{"compound": "clean Ru(0001)", "system": "tetrakis(tert-butoxo)hafnium adsorbed on a full inhibitor layer of butylphosphonic acid (bound by BuPO3H2 → PC4H10O3* + ½ H2; 5.7 per nm²), less one molecule per cell,, surface cell area 1.57 nm²", "method": "transition-state theory on r2SCAN+rVV10", "remark": "not checked against measurements; the reference layer relaxed to a lower form; with estimated vibrations", "log10 of the rate coefficient for molecular desorption in s⁻¹ at 150 °C": 11.7}
{"compound": "gaseous Si(CH2Ph)(OMe)3", "method": "PBE0-D3(BJ)", "r(Si-C) between the central atom and the ligand [Å]": 1.865, "shortest Si–O bond distance between the central atom and a ligand [Å]": 1.630, "r_max(Si–O), central atom to ligand [Å]": 1.641, "partial charge on the central Si from IAO population analysis [e]": 1.70, "central-atom Si charge from Bader charge analysis [e]": 3.17}
{"compound": "p(2×2) asymmetric-dimer phase of bare Si(100)", "system": "band of the rock of CH3 bonded to Si (the highest in wavenumber of 3 such; 3 modes per cell) at the reacting site after the step SiMe3(NMe2) → SiMe3* + NMe2*, 1.2 nm² surface cell", "method": "r2SCAN+rVV10", "remark": "not checked against measurements; this method's intensities are noisy on Si and Ge, and weak ones by twofold or more; the product may have lower forms", "integrated IR absorption intensity per cell, polarised along the surface normal [km/mol]": 57}
{"compound": "an extra In atom in organosilicate glass (SiCOH) with one methyl group to each Si", "system": "charge +1, mean over cells", "method": "PBEsol on r2SCAN geometries", "remark": "not checked against measurements; the glass is a bond-switching model", "diffusion barrier for 10 Å of travel starting at the global-minimum site [eV]": 0.80}
{"compound": "amorphous In-Ga-Zn-O (In:Ga:Zn = 2:1:1)", "system": "O atom (bonded to 1 Ga and 2 Zn; 2.59 Å from the defect) at an O vacancy (charge 0; the missing O was bonded to 1 In, 1 Ga and 2 Zn; nearest metals In at 1.5 Å, Ga at 1.8 Å, Zn at 1.8 Å, Zn at 2.8 Å and Ga at 3.7 Å)", "method": "r²SCAN", "remark": "not checked against measurements; a learned potential made the glass; with the core hole its sign may differ", "initial-state chemical shift of the O 1s binding energy from its mean in the defect-free film [eV]": -0.49, "O 1s binding energy shift in the initial-state approximation, relative to the same atom without the defect [eV]": 0.42}
{"compound": "non-crystalline Zn2SiO4", "system": "reaction Zn-O + H2O → Zn-OH + H-O of one molecule with one Zn-O bond, at one 2.07 Å bond picked as typical, with the attacked Zn bonded to 5 O, and the leaving O to 1 Si and 3 Zn at angles of 96°, 117° and 121° to the bond, at the transition state", "method": "r2SCAN+rVV10", "remark": "a learned potential made the glass; other bonds change too; a higher saddle may lie on the way", "Bader charge on Zn at the site of attack [e]": 1.37, "QTAIM charge of the leaving O atom [e]": -1.49, "Bader charge on the O atom of the molecule [e]": -1.30, "QTAIM charge of the transferred H atom [e]": 0.64}
{"compound": "bare TiN(100)", "system": "GaCl3 adsorbed, 1.16 nm² cell, gas at 10 Pa", "method": "transition-state theory on r2SCAN+rVV10", "remark": "not checked against measurements; the adsorbed molecule has a nearly broken bond", "log10(equilibrium coverage) of the molecularly adsorbed species at 250 °C, as a fraction of sites and with reactions neglected": 0.0}
{"compound": "hydrogenated amorphous silicon carbonitride (SiCN:H) with 39% H (modelled as Si36N22C28H54)", "system": "reaction Si-H + CH3OH → Si-OCH3 + H2 of one molecule with one Si-H bond, at one 1.5 Å bond picked for a low transition state, with the attacked Si bonded to 2 H, 1 N and 1 C, and the leaving H to 1 Si, at the transition state", "method": "r2SCAN+rVV10", "remark": "the glass is a bond-switching model", "imaginary frequency ω_i of the unstable mode in an otherwise rigid glass [1/cm]": 945, "separation between the Si under attack and the departing H [Å]": 1.82, "distance of the molecule's oxygen atom from the attacked silicon atom [Å]": 1.86, "separation between the incoming molecule's O and the transferred H [Å]": 1.10, "r(H···H) between the transferring and leaving atoms [Å]": 1.18}
{"compound": "amorphous SiO2 with 4.1 OH/nm²", "system": "reaction [C2H3O2]* + HfCl4 → Cl* + [C2H3O2]HfCl3 at a full inhibitor layer of acetic acid (bound by AcOH + OH* → C2H3O2* + H2O; 3.4 per nm²), less one molecule per cell,, surface cell area 1.45 nm²", "method": "r2SCAN+rVV10", "remark": "one patch of a glass that a learned potential made; the slab has a lower form", "reacting Hf–O bond distance at the saddle point [Å]": 2.48, "reacting Cl–Si bond distance at the saddle point [Å]": 2.49, "reacting Hf–Cl bond distance at the saddle point [Å]": 2.51, "reacting O–Si bond distance at the saddle point [Å]": 1.83}
{"compound": "polar o-phase ZrO2 with Si replacing 6.25% of the cations plane by plane, in adjacent cation planes normal to its b axis", "system": "fully relaxed (zero stress), Zr30Si2O64 supercell, single ferroelectric domain, Voigt axes 1 ∥ long lattice vector and 3 ∥ P counted from fluorite", "method": "LDA", "remark": "not checked against measurements", "elastic stiffness C11 [GPa]": 343, "elastic stiffness C22 [GPa]": 376, "elastic stiffness C33 [GPa]": 365, "elastic stiffness C23 [GPa]": 135, "elastic stiffness C13 [GPa]": 119, "elastic stiffness C12 [GPa]": 148}
{"compound": "YZn12", "space_group": "I4/mmm", "system": "at the r2SCAN equilibrium geometry", "method": "LAK", "mean Fermi velocity v_F [×10⁵ m/s]": 11.2}
{"compound": "scission of NH3* into NH2* and H* on the (100) face of the δ phase of Ni2Si terminated by Ni (axes b < a < c)", "method": "r2SCAN+rVV10//rev-vdW-DF2", "remark": "not checked against measurements", "surface reaction energy ΔE, each adsorbate in its own cell [eV]": 0.10}
{"compound": "clean GaN(10-10) surface", "system": "etch step *GaF + HF(g) → *GaF-F + H (on 1 N) (HF splitting its H-F bond; once the site has reacted with 1 HF), cell area 0.99 nm²", "method": "HSE06-D3(BJ)//r2SCAN+rVV10", "calculated E_g of the thin slab before reaction, surface states included [eV]": 2.89, "highest occupied level of the slab relative to the vacuum level before reaction [eV]": -6.83, "position of the slab's lowest empty level prior to reaction, with the vacuum level set to zero [eV]": -3.94}
{"compound": "WC", "space_group": "P-6m2", "system": "WC-type structure, in tension along [2-1-10], other stresses relaxed", "method": "PBEsol", "remark": "not checked against measurements", "critical engineering strain ε_c at peak tensile stress [%]": 22.5}
{"compound": "free pair of neutral helium and hafnium atoms", "system": "lowest electronic state found, unrestricted calculation", "method": "scalar-relativistic ωB97M-V", "remark": "unlike r2SCAN's", "2M_S at R = 0.1 Å": 4, "2M_S at R = 0.125 Å": 4, "2M_S at R = 0.15 Å": 4, "2M_S at R = 0.2 Å": 4, "2M_S at R = 0.4 Å": 2}
{"compound": "interstitial N at the coincidence interface of Al-terminated θ-CuAl2(001) with two sheets of graphene", "system": "most stable interstitial site, one solute atom per 1.08 nm², matched at 3:20 surface cells, rotated by 15°, graphene strained by 3.5% and -0.4%", "method": "r2SCAN+rVV10", "remark": "not checked against measurements; an idealized interface, with no sites tried inside the graphene", "segregation energy referenced to an interstitial site in bulk CuAl2 (negative values favor segregation) [eV]": 0.09}
{"compound": "a regular Hf-O bond near the interface of amorphous HfO2 on amorphous InGaZn4O7", "system": "1.7 Å into the amorphous HfO2 from interface 2, total charge 0, reaction: among the atoms of Hf-O + HF, a step that breaks In-F, Zn-F, Hf-O, Hf-O and O-H and forms Zn-O, O-H, Hf-F and Hf-F", "method": "HSE06", "remark": "one path at one site in one model; a more direct path may be much lower; not checked against measurements", "transition-state energy relative to the isolated neutral site and gas-phase HF [eV]": 1.76}
{"compound": "zeta-Nb2O5", "system": "Al_i center", "method": "DD-RSH-CAM", "remark": "a lower state may be missing; this method missed its lab check on levels", "ZPL (h⁺ capture at q = +2) [eV]": 4.08, "Franck-Condon shift d_FC for capture of a hole by a center of charge +2 [eV]": 1.05, "average phonon energy for hole capture in charge state +2 [meV]": 88, "lower bound on the Huang–Rhys factor S for hole capture in charge state +2": 12.0, "classical NMP hole-capture barrier (initial charge state +2) [eV]": 2.18, "luminescence peak if a centre of charge +2 captures a hole radiatively [eV]": 3.03}
{"compound": "gaseous SCl2", "system": "name: sulfur dichloride", "method": "CCSD(T)//ωB97X-D3(BJ)", "adiabatic ionization potential [eV]": 9.49, "adiabatic electron affinity (AEA) [eV]": 2.00}
{"compound": "amorphous TiO2 with 4.1 OH per nm²", "system": "bis(acetylacetonato)dioxomolybdenum adsorbed, 1.46 nm² cell, gas at 10 Pa", "method": "transition-state theory on HSE06-D3(BJ)//r2SCAN+rVV10", "remark": "not checked against measurements; a lower, reacted state exists; one patch of a glass that a learned potential made", "log10(equilibrium coverage) of the molecularly adsorbed species at 250 °C, as a fraction of sites and with reactions neglected": 0.0}
{"compound": "gas-phase dissociative ionization e⁻ + TiMeF → TiF⁺ + CH3 + 2 e⁻", "method": "ωB97M-V//ωB97X-D3(BJ)", "remark": "not checked against measurements", "thermodynamic threshold (T = 0 K) [eV]": 9.58}
{"compound": "amorphous Ga-Zn oxide (Ga:Zn = 1:2)", "system": "O atom (neighbours Ga at 1.95 Å (which has 4 O), Ga at 1.96 Å (3 O), Zn at 1.97 Å (4 O), Zn at 2.15 Å (4 O); 1.69 Å from the defect) at an O vacancy holding one H (charge 0; as H on metal; the missing O was bonded to 3 Ga; nearest metals Ga at 1.7 Å, Ga at 1.9 Å, Ga at 2.1 Å, Zn at 2.6 Å and Zn at 3.4 Å)", "method": "LAK on r2SCAN geometries", "remark": "a learned potential made the glass; it may ionize in a larger cell; this form is never the stable one in HSE06", "s contribution to the local spin moment in the PAW sphere [electrons]": 0.008, "p-orbital spin population in the atom's PAW sphere [electrons]": 0.054}
{"compound": "lone Bi atom on a substrate-free pristine 1H-TaS2 single layer", "system": "at the site where it adsorbs", "method": "rev-vdW-DF2", "remark": "the same calculation in r2SCAN+rVV10 missed its lab check", "out-of-plane distance from the centre plane of the sheet [Å]": 3.14}
{"compound": "W", "space_group": "Im-3m", "system": "unsupported (110) film with a thickness of 0.9 nm, made, conduction along [001] at 300 K, 4 atomic planes thick", "method": "PBEsol on rescaled r2SCAN geometries", "remark": "not checked against measurements", "conductance per unit width in the ballistic limit [G₀/nm]": 16.6, "G_ballistic/A [×10¹⁵ S/m²]": 1.44, "per-area ballistic conductance ratio (G/A)/(G/A)_bulk": 1.46, "(σ/τ)/(σ/τ)_bulk at equal constant τ": 1.27}
{"compound": "exchange reaction WF6(g) + Al(C2H5)3(g) → W(C2H5)F5(g) + Al(C2H5)2F(g)", "method": "transition-state theory with Eckart tunneling on ωB97M-V//ωB97X-D3(BJ)", "remark": "not checked against measurements", "log10 rate constant (cm3 molecule-1 s-1, 100 °C, high-P limit)": -18.8, "log10 rate constant (cm3 molecule-1 s-1, 200 °C, high-P limit)": -18.0, "log10 rate constant (cm3 molecule-1 s-1, 300 °C, high-P limit)": -17.5, "log10 rate constant (cm3 molecule-1 s-1, 400 °C, high-P limit)": -17.1}
{"compound": "perfect crystal of CsCl-type NiAl", "system": "pulled normal to (111) at 0 K with the lateral lattice held and no shear, in its smallest cell, which allows no slip", "method": "r²SCAN", "mean lateral stress (at the highest normal stress, tension positive) [GPa]": 14.8}
{"compound": "bilayer of MoSSe (S-Mo-Se from the bottom) on WSe2 in AbA AbA stacking", "system": "stacking written from the bottom layer up, anion sites capitalized, lattice mismatch fully accommodated by strain", "method": "rev-vdW-DF2", "remark": "not checked against measurements; sensitive to the choice of valence shells", "ΔE relative to AbA BcB stacking [meV per unit cell]": 81.15, "van der Waals gap (distance between facing atomic planes) [Å]": 3.695}
{"compound": "otherwise H-covered Si(001)-2×1, with one C atom as the first atom's partner in its dimer", "system": "reaction Cl* + H* → HCl(g) (recombinative desorption) at neighbouring atoms of two dimers in one row (Si-Cl and Si-H), 2.36 nm² cell", "method": "HSE06-D3(BJ)//r2SCAN+rVV10", "remark": "r2SCAN+rVV10 missed its lab check on barriers; a state with two lone dangling bonds may have a lower, spin-polarized form; the saddle may be that of another motion", "barrier height [eV]": 3.18, "activation energy of the reverse reaction starting from the adsorbed products [eV]": 0.07, "effective energy barrier including the desorption step (largest climb from any state to any later state) [eV]": 3.32}
{"compound": "reaction [Ti(C2O4)(OH)2(H2O)2](aq) ⇌ [Ti(C2O4)(OH)3(H2O)]⁻(aq) + H⁺(aq)", "system": "ligand, in any protonation state: oxalate", "method": "r2SCAN-D4/SMD//B3LYP-D4 with 12 explicit outer waters", "remark": "the same calculation in ωB97M-V/SMD missed its lab check; the method's mean absolute error on like measurements is 2.6 log units", "acidity constant pK_a at 25 °C": 2.5}
{"compound": "Si(001)-(2×1) with all other surface sites capped by H", "system": "reaction SiH3CH3(g) → SiH2CH3* + H* (dissociative adsorption; SiH2CH3 goes to the Ge atom and H to the Si atom) at the two atoms of one dimer (bare Si and bare Ge), 2.36 nm² supercell", "method": "r2SCAN+rVV10", "remark": "this method missed its lab check on barriers", "activation barrier from the adsorbed state [eV]": 0.30, "E_TS − E(separated reactants) [eV]": -0.22, "reverse activation energy [eV]": 1.96}
{"compound": "tetragonal MoSi2", "system": "Sb_Si center", "method": "PBEsol", "remark": "not checked against measurements", "lowest eigenvalue of the elastic dipole tensor (positive for lattice expansion) [eV]": 11.4, "intermediate eigenvalue of the elastic dipole tensor (positive for lattice expansion) [eV]": 13.1, "P_1 (elastic dipole principal values ordered P_1 ≥ P_2 ≥ P_3, positive for dilatation of the crystal) [eV]": 13.1}
{"compound": "am-HfO2 with 6.7 F per nm² of surface", "system": "reaction Hf* + 4 F* + 3 HBr(g) → Hf vacancy + HfFBr3(g) + 3 HF(g) at a top Hf atom (originally bonded to 5 F and 1 O), 1.19 nm² supercell", "method": "rev-vdW-DF2//r2SCAN+rVV10", "remark": "r2SCAN+rVV10 missed its lab check on which materials etch; one patch of a glass that a learned potential made; the surface is metastable, as it has a lower form", "overall reaction energy per removed atom [eV]": 4.06}